{"formula": "orthorhombic (Pca2_1) Hf0.5Zr0.5O2(001) ferroelectric capacitor with Ti-terminated TiN(111) electrodes at zero bias", "case": "8 cation planes thick, ordered alloy, rock-salt TiN strained to fit the film, abrupt single-domain model, polarization counted from cubic fluorite, with 1/2 O removed and 1/2 F added for each outermost cation at its top interface, polarized toward the top interface, at the interface that the polarization points away from", "xc": "r2SCAN+rVV10", "remark": "not checked against measurements", "areal number density of film O to electrode Ti contacts [per nm²]": 22.7, "min. contact length (film O to electrode Ti) [angstrom]": 2.08, "average O(film)–Ti(electrode) contact distance [angstrom]": 2.16, "areal number density of film Zr to electrode Ti contacts [per nm²]": 13.9, "min. contact length (film Zr to electrode Ti) [angstrom]": 2.91, "average Zr(film)–Ti(electrode) contact distance [angstrom]": 3.47}
{"formula": "orthorhombic (Pca2_1) HfO2(001) ferroelectric capacitor with Ti-terminated TiN(111) electrodes at zero bias", "case": "8 cation planes thick, rock-salt TiN strained to fit the film, abrupt single-domain model, polarization counted from cubic fluorite, with 1 O removed for each outermost cation at its top interface, polarized toward the top interface, at the interface that the polarization points away from", "xc": "r2SCAN+rVV10", "remark": "not checked against measurements", "areal number density of film O to electrode Ti contacts [per nm²]": 22.9, "min. contact length (film O to electrode Ti) [angstrom]": 2.06, "average O(film)–Ti(electrode) contact distance [angstrom]": 2.16, "areal number density of film Hf to electrode Ti contacts [per nm²]": 28.0, "min. contact length (film Hf to electrode Ti) [angstrom]": 2.90, "average Hf(film)–Ti(electrode) contact distance [angstrom]": 3.44}